[r²SCAN] PtAu₂Zn₃ [P4/mmm]: mean imaginary part of the interband dielectric function from 800 to 2500 nm = 32
[r²SCAN] CaZn2Al3 [P6/mmm]: mean imaginary part of the interband dielectric function from 800 to 2500 nm = 40
[r²SCAN] Ti4GaAl [C2/m]: mean imaginary part of the interband dielectric function from 800 to 2500 nm = 38
[r²SCAN] Ag₂AuAl [P4/nmm]: mean imaginary part of the interband dielectric function from 800 to 2500 nm = 33
[r²SCAN] NbPtSi [P-62m]: mean imaginary part of the interband dielectric function from 800 to 2500 nm = 32
[r²SCAN] SrRh₅P₃ [Cmcm]: mean imaginary part of the interband dielectric function from 800 to 2500 nm = 35
[r²SCAN] LaMnRuGe₂ [I-4m2]: mean imaginary part of the interband dielectric function from 800 to 2500 nm = 21
[r²SCAN] LaNiGeSi [Cmcm]: mean imaginary part of the interband dielectric function from 800 to 2500 nm = 21
[r²SCAN] Y₃RhPd₂In₂Sn [Amm2]: mean imaginary part of the interband dielectric function from 800 to 2500 nm = 25
[r²SCAN] Pd4AuBi [C2/m]: mean imaginary part of the interband dielectric function from 800 to 2500 nm = 42
[r²SCAN] CaCu₂Sb₂ [I4/mmm]: mean imaginary part of the interband dielectric function from 800 to 2500 nm = 20
[r²SCAN] Sr₂Os₃B₅ [C2]: mean imaginary part of the interband dielectric function from 800 to 2500 nm = 15
[r²SCAN] RuRh₂PtGa₄ [R-3m]: mean imaginary part of the interband dielectric function from 800 to 2500 nm = 26
[r²SCAN] La3Ga2Ge2 [C2/m]: mean imaginary part of the interband dielectric function from 800 to 2500 nm = 23
[r²SCAN] La₂CuGeN [P2₁/m]: mean imaginary part of the interband dielectric function from 800 to 2500 nm = 14
[r²SCAN] Er₄Co₃Ga₁₆ [P4/mmm]: mean imaginary part of the interband dielectric function from 800 to 2500 nm = 36